Computed values

* AuBaMg₂Pt in Fmm2, orthorhombic: HSE06 theoretical band gap 0.00 eV
* RhPt2Al3 in P4/mmm, (110) surface, 6.2 Å film: r2SCAN theoretical band gap 0.00 eV